diamond-cubic germanium (#227), Mnᵢ defect, net spin 5 μB at charge +2 and 4 μB at charge +1 / DFT-r2SCAN (remark: from an extrapolated curve; such values missed their lab check) / energy released on relaxing charge state +1 from the equilibrium geometry of charge state +2 to its own 0.06 eV / Huang-Rhys parameter for charge state +1, from the relaxed geometry of charge state +2 4.4
alpha-quartz SiO2 (P3221), As on Si's site next to interstitial H, net spin 1 μB at charge +1 and 0 μB at charge 0, in a metastable form at charge +1 / DFT-r2SCAN (remark: it has rearranged away from the named sites; one charge is never the lowest (negative U); such energies were too low in their lab check) / E_em^vert (e⁻ capture, initial q = +1) 4.58 eV / vertical photoionization energy for hole emission from charge state +1 2.03 eV
otherwise H-passivated (110) surface of Si, band of the twist of SiH2 bonded to Cl and Si (one mode per cell) at the reacting site after the step SiH2Cl2(g) → SiH2Cl* + Cl* (at two bonded surface atoms (bare Si and bare Si)), 1.3 nm² cell / DFT-PBEsol (remark: not checked against measurements; the product may have lower forms) / IR intensity per cell with the field normal to the surface 1.2 km/mol
gas-phase reaction cyclo[CH2CH2CH2CH2CH2CH2CH2CH2] → cyclo[CH2CH2CH2CH2CH2CH2CH2CH] + H / optB88-vdW//PBE0-D3(BJ) / ΔH_rxn at 298 K 381.5 kJ mol⁻¹
amorphous InGaZnO4, Zn atom (bonded to 4 O; 3.43 Å from the defect) at interstitial H (charge -1; as a hydroxyl; nearest metals Zn at 2.6 Å, Zn at 2.7 Å, In at 2.7 Å, Ga at 3.1 Å and Ga at 3.3 Å) / HSE06 on r²SCAN geometries (remark: such values missed their lab check; a learned potential made the glass; metals trap two of the electrons, and in HSE06 such forms are almost never as stable as charge +1; includes a lasting rearrangement of the glass) / C_Q (e²qQ/h) of ⁶⁷Zn 24.7 MHz
pristine molybdenum (110) substrate, C atom (bonded to 2 O and C, and to Mo of the surface) of intact adsorbed CF3COOH, coverage 0.89 per nm² / r²SCAN on r²SCAN+rVV10 geometries / ground-state QTAIM charge of C 0.75 e / final-state Bader charge of C, including the core-hole charge -0.05 e / ΔN_Bader of the adsorbate (core-hole state minus ground state, overestimates charge transfer) 0.64
Ir (iridium) (#225), Y_Ir defect / DFT-r2SCAN / defect relaxation volume (216-site supercell) 8.5 Å^3 / distance from the point-defect atom to the closest iridium atom 2.78 Å / Q_Bader(Y), defect atom 1.62 e
O-deficient, Ga-doped monoclinic Hf₀.₅Zr₀.₅O₂ (P21/c), 6.25% of cation sites holding Ga and 1.56% of O sites empty for charge neutrality, clamped to the polar phase's (111) plane at -1% biaxial strain, in its own lowest orientation, one quasi-random Hf15Zr15Ga2O63 cell / r²SCAN+rVV10 (remark: the monoclinic phase is strongly distorted) / mean atomic charge of Ga from Bader analysis 1.99 e / mean atomic charge of Hf from Bader analysis 2.73 e / mean atomic charge of Zr from Bader analysis 2.69 e / mean atomic charge of O from Bader analysis -1.35 e
the reaction CO* → C* + O* on Si-terminated Mo3Si(110) / RPBE//rev-vdW-DF2 (remark: a much lower path may exist) / E_TS − E_IS, with the adsorbed reactant as initial state 2.32 eV / E_TS relative to the gas-phase reactant 1.02 eV
SiBr₃I adsorbed on the (101̄2) facet of NbSi₂ with Si as the terminating layer / RPBE//rev-vdW-DF2 (remark: the same calculation in rev-vdW-DF2 missed its lab check) / adsorption energy, with more negative values meaning stronger binding 0.31 eV / E_f (vs. HBr(g), SiH₄(g), HI(g), H₂(g)) -2.24 eV
Ti(NH₂)I₃(ad) → Ti(HI)(NH)I₂(ad) on TiN(100) (N/Ti-terminated) / harmonic transition-state theory on rev-vdW-DF2 (remark: this method missed its lab check on barriers) / lg(k_fwd/s⁻¹) at 200 °C -10.3 / lg(k_fwd/s⁻¹) at 300 °C -6.0 / lg(k_fwd/s⁻¹) at 400 °C -3.0 / log₁₀ of the backward rate constant k_b (s⁻¹) at 300 °C 11.1
gas-phase dissociation AlMe(vinyl) → AlMe + C2H3 / B2GP-PLYP-D3(BJ)//ωB97X-D3(BJ) (remark: not checked against measurements) / 0 K bond dissociation energy 2.28 eV
a Si vacancy near the interface of SiO2 on 4H-SiC(11-20), 2.3 Å into the 4H-SiC from interface 1 / HISS (remark: one site in one model; shallow levels aren't counted; the defect moves or rebonds away from this site; a broken-symmetry spin state) / lowest-formation-energy charge state with the Fermi level at the valence band edge of 4H-SiC 2 e / thermodynamically stable charge state with the Fermi level at the 4H-SiC CBM -3 e
C₂H₂* → 2 CH* on CHC-precovered Rh(111) (3.0 CHC/nm²), 1.01 nm² cell / optB88-vdW//rev-vdW-DF2 (remark: the same calculation in rev-vdW-DF2 missed its lab check on clean surfaces' barriers; any barrier to entering the layer is left out) / E_TS relative to the gas-phase reactant -1.61 eV
gas-phase conversion of MoO₂F₂ to MoO₂(CH₃O)F via protonolysis by CH₃OH with release of HF / PW6B95-D3(BJ)//ωB97X-D3(BJ) (remark: the same calculation in ωB97M-V missed its lab check on transition metals' reaction enthalpies) / heat of reaction ΔH at 298 K 2.7 kJ mol⁻¹
ZrO₂ in the amorphous state, one Kr atom, at one cell's lowest site, centred 2.2 Å from the nearest atom of the undisturbed glass, closest contact Kr to O 2.64 Å, at rest / r²SCAN+rVV10 (remark: a learned potential made the glass) / ω_harm of the guest (highest mode, fixed host) 200 cm⁻¹ / ω_harm of the guest (2nd highest mode, fixed host) 150 cm⁻¹ / guest harm. vib. freq. (3rd highest, glass fixed) 100 cm⁻¹